Calculated properties

Boltzmann equation in PET-MAD, on a structure that the potential relaxed and DFT didn't predicts that tantalum borate (space group I4₁/amd) (temperature: 300) has a MLIP-BTE fraction of phonon thermal conductivity arising from intermode tunneling at room temperature of 1 %, a Γ_4ph/Γ_total of heat-carrying modes (300 K, BTE, ML potential) of 3 % and a thermal-conductivity-weighted median phonon mean free path at room temperature from the BTE with a machine-learning interatomic potential of 185.7 nm.

r2SCAN+rVV10 predicts that LaOBr3 (space group P21) has an atomic volume of 25.7 Å³ per atom.